clean Si(100)-p(2×2) with buckled dimers, reaction SiH3Cl → SiH3* + Cl*, 1.18 nm² cell, gas at 10 Pa
functional: transition-state theory on rev-vdW-DF2//r2SCAN+rVV10
remark: this method missed its lab check on sticking probabilities; a lower path may exist; with estimated vibrations
Arrhenius activation energy of the reaction from the adsorbed state (250 °C): 0.19 eV
log10 of the rate constant of the reaction from the adsorbed state in s⁻¹ (250 °C): 9.9
log10 of the reverse rate constant in s⁻¹ (250 °C): -6.1
log10 of the reaction probability per collision (250 °C): -1.9

clean W(110), reaction HfCl4 → HfCl3* + Cl* at a full inhibitor layer of thiophene (bound by thiophene → C4H4S*; 2.7 per nm²), 1.48 nm² cell, gas at 10 Pa
functional: transition-state theory on optB88-vdW//r2SCAN+rVV10
remark: not checked against measurements; from a constrained structure, not a true saddle; with estimated vibrations
Arrhenius activation energy of the reaction from the adsorbed state (250 °C): 0.46 eV
log10 of the rate constant of the reaction from the adsorbed state in s⁻¹ (250 °C): 8.7
log10 of the reverse rate constant in s⁻¹ (250 °C): 12.1
log10 of the forward rate per site in s⁻¹, ignoring the reverse reaction (250 °C): 2.1

a-HfO2 with an OH site density of 6.7 sites/nm², reaction Hf(NMe2)4 → HfC8H24N4(H)* (in which the surface's O-H bond parts, with what it took from the surface in brackets; Hf(NMe2)4 = tetrakis(dimethylamido)hafnium) at a full inhibitor layer of hexanethiol (bound by HexSH + OH* → C6H13S* + H2O; 4.2 per nm²), 1.19 nm² cell, gas at 10 Pa
functional: transition-state theory on rev-vdW-DF2//r2SCAN+rVV10
remark: not checked against measurements; one patch of a glass that a learned potential made; with estimated vibrations
Arrhenius activation energy of the reaction from the adsorbed state (250 °C): 2.04 eV
log10 of the rate constant of the reaction from the adsorbed state in s⁻¹ (250 °C): -12.4
log10 of the forward rate per site in s⁻¹, ignoring the reverse reaction (250 °C): -22.5

clean TiN(100), reaction Ru(EtCp)2 → C14H17Ru* + H* (by C-H scission, on the surface's metal atoms; Ru(EtCp)2 = bis(ethylcyclopentadienyl)ruthenium) at a full inhibitor layer of acetic acid (bound by AcOH → C2H3O2* + ½ H2; 5.6 per nm²), 1.78 nm² cell, gas at 10 Pa
functional: transition-state theory on r2SCAN+rVV10
remark: not checked against measurements; from a constrained structure, not a true saddle; with estimated vibrations
Arrhenius activation energy of the reaction from the adsorbed state (250 °C): 3.12 eV
log10 of the prefactor of the reaction from the adsorbed state in s⁻¹ (250 °C): 13.5
log10 of the rate constant of the reaction from the adsorbed state in s⁻¹ (250 °C): -16.6
log10 of the reaction probability per collision (250 °C): -29.9

a-Al2O3 with an OH site density of 7.2 sites/nm², reaction OH* + nPrCOOH → C4H7O2* + H2O (nPrCOOH = butanoic acid), 1.11 nm² cell, gas at 10 Pa
functional: transition-state theory on optB88-vdW//r2SCAN+rVV10
remark: r2SCAN+rVV10 missed its lab check on sticking probabilities; one patch of a glass that a learned potential made; the slab has a lower form; with estimated vibrations
Arrhenius activation energy of the reaction from the adsorbed state (250 °C): 0.53 eV
log10 of the rate constant of the reaction from the adsorbed state in s⁻¹ (250 °C): 7.7
log10 of the reverse rate constant in s⁻¹ (250 °C): 11.7
log10 of the reaction probability per collision (250 °C): 0.0

a-SiO2 with an OH site density of 4.1 sites/nm², reaction O-H* + AlMe2(OiPr) → O-AlMe2* + iPrOH (AlMe2(OiPr) = isopropoxodimethylaluminium) at a full inhibitor layer of bis(dimethylamino)dimethylsilane (bound by SiMe2(NMe2)2 + H* → SiC4H12N* + C2H7N; 2.1 per nm²), less one molecule per cell,, 1.45 nm² cell, gas at 10 Pa
functional: transition-state theory on ωB97M-V//r2SCAN+rVV10
remark: not checked against measurements; one patch of a glass that a learned potential made; the reference layer relaxed to a lower form; the slab has a lower form; with estimated vibrations
Arrhenius activation energy of the reaction from the adsorbed state (250 °C): 0.74 eV
log10 of the rate constant of the reaction from the adsorbed state in s⁻¹ (250 °C): 5.9
log10 of the reverse rate constant in s⁻¹ (250 °C): 4.6
Arrhenius activation energy of desorption of the gaseous product (250 °C): 1.33 eV
log10 of the rate constant of desorption of the gaseous product in s⁻¹ (250 °C): 4.2
log10 of the reaction probability per collision (250 °C): -0.1

non-crystalline Si3N4 with 4.3 surface NH2 and 4.3 surface NH per square nanometer, reaction NH2* + CF3C2H4SH → C3H4F3S* + NH3, 1.16 nm² cell, gas at 10 Pa
functional: transition-state theory on HSE06-D3(BJ)//r2SCAN+rVV10
remark: r2SCAN+rVV10 missed its lab check on sticking probabilities; its edge-sharing tetrahedra may be unusually reactive; one patch of a glass that a learned potential made; the slab has a lower form
Arrhenius activation energy of the reaction from the adsorbed state (250 °C): 0.99 eV
log10 of the rate constant of the reaction from the adsorbed state in s⁻¹ (250 °C): 2.2
log10 of the reverse rate constant in s⁻¹ (250 °C): 0.9
log10 of the reaction probability per collision (250 °C): -8.1

clean Ru(0001), reaction TiCl4 → TiCl3* + Cl*, 1.01 nm² cell, gas at 10 Pa
functional: transition-state theory on r2SCAN+rVV10
remark: this method missed its lab check on sticking probabilities; a higher saddle may lie on the way; other bonds change too
Arrhenius activation energy of the reaction from the adsorbed state (250 °C): 0.20 eV
log10 of the prefactor of the reaction from the adsorbed state in s⁻¹ (250 °C): 12.8
log10 of the rate constant of the reaction from the adsorbed state in s⁻¹ (250 °C): 10.8
log10 of the reverse rate constant in s⁻¹ (250 °C): 10.0
log10 of the forward rate per site in s⁻¹, ignoring the reverse reaction (250 °C): 4.2

clean Mo(110), reaction MoO2Cl2 → MoOCl2* + O* at a full inhibitor layer of pyrrole (bound by pyrrole → C4H4N* + ½ H2; 4.6 per nm²), 1.54 nm² cell, gas at 10 Pa
functional: transition-state theory on r2SCAN+rVV10
remark: not checked against measurements; from a constrained structure, not a true saddle; the adsorbed precursor is ionized, so this holds only at about one per cell; the inhibitors move aside, over an unknown barrier; the top may be a constrained point on the way into the layer; with estimated vibrations
Arrhenius activation energy of the reaction from the adsorbed state (400 °C): 0.31 eV
log10 of the prefactor of the reaction from the adsorbed state in s⁻¹ (400 °C): 11.8
log10 of the rate constant of the reaction from the adsorbed state in s⁻¹ (400 °C): 9.5
log10 of the forward rate per site in s⁻¹, ignoring the reverse reaction (400 °C): 2.2

clean Cu(111), reaction RuO4 → RuO3* + O* at a full inhibitor layer of butanoic acid (bound by nPrCOOH → C4H7O2* + ½ H2; 6.1 per nm²), less one molecule per cell,, 1.48 nm² cell, gas at 10 Pa
functional: transition-state theory on r2SCAN+rVV10
remark: not checked against measurements; from a constrained structure, not a true saddle; the adsorbed precursor is ionized, so this holds only at about one per cell; the inhibitors move aside, over an unknown barrier; the rate leaves out the wait in a deeper state, so may be far too fast; the top may be a constrained point on the way into the layer; with estimated vibrations
Arrhenius activation energy of the reaction from the adsorbed state (250 °C): 0.21 eV
log10 of the prefactor of the reaction from the adsorbed state in s⁻¹ (250 °C): 12.1
log10 of the rate constant of the reaction from the adsorbed state in s⁻¹ (250 °C): 10.0

a-Ta2O5 with an OH site density of 4.7 sites/nm², reaction C5H13O3Si* + H2 → C5H14O3Si + H* at a full inhibitor layer of trimethoxy(propyl)silane (bound by Si(nPr)(OMe)3 + H* → SiC5H13O2* + CH4O; 1.6 per nm²), 1.27 nm² cell, gas at 10 Pa
functional: transition-state theory on rev-vdW-DF2//r2SCAN+rVV10
remark: r2SCAN+rVV10 missed its lab check on layers' densities and losses; one patch of a glass that a learned potential made; the slab has a lower form; with estimated vibrations
Arrhenius activation energy of the reaction from the adsorbed state (250 °C): 1.82 eV
log10 of the rate constant of the reaction from the adsorbed state in s⁻¹ (250 °C): -5.7
Arrhenius activation energy of desorption of the gaseous product (250 °C): 0.99 eV
log10 of the rate constant of desorption of the gaseous product in s⁻¹ (250 °C): 11.1
log10 of the reaction probability per collision (250 °C): -22.2

a-TiO2 with an OH site density of 4.1 sites/nm², reaction O-H* + Ru(EtCp)2 → O-Ru(EtCp)* + EtCpH (Ru(EtCp)2 = bis(ethylcyclopentadienyl)ruthenium) at a full inhibitor layer of acetylacetone (enol) (bound by Hacac + OH* → C5H7O2* + H2O; 2.0 per nm²), less one molecule per cell,, 1.46 nm² cell, gas at 10 Pa
functional: transition-state theory on rev-vdW-DF2//r2SCAN+rVV10
remark: not checked against measurements; one patch of a glass that a learned potential made; with estimated vibrations
Arrhenius activation energy of the reaction from the adsorbed state (250 °C): 2.32 eV
log10 of the rate constant of the reaction from the adsorbed state in s⁻¹ (250 °C): -9.6
log10 of the reverse rate constant in s⁻¹ (250 °C): 1.7
Arrhenius activation energy of desorption of the gaseous product (250 °C): 0.89 eV
log10 of the rate constant of desorption of the gaseous product in s⁻¹ (250 °C): 9.7
log10 of the reaction probability per collision (250 °C): -20.7

a-WO3 with 4.1 OH/nm² (W native oxide model), reaction EtOH → OEt* + H* (by O-H scission; EtOH = ethanol), 1.46 nm² cell, gas at 10 Pa
functional: transition-state theory on r2SCAN+rVV10
remark: this method missed its lab check on sticking probabilities; one patch of a glass that a learned potential made; with estimated vibrations
Arrhenius activation energy of the reaction from the adsorbed state (250 °C): 1.06 eV
log10 of the prefactor of the reaction from the adsorbed state in s⁻¹ (250 °C): 13.5
log10 of the rate constant of the reaction from the adsorbed state in s⁻¹ (250 °C): 3.3
log10 of the reverse rate constant in s⁻¹ (250 °C): 5.5
log10 of the forward rate per site in s⁻¹, ignoring the reverse reaction (250 °C): -1.4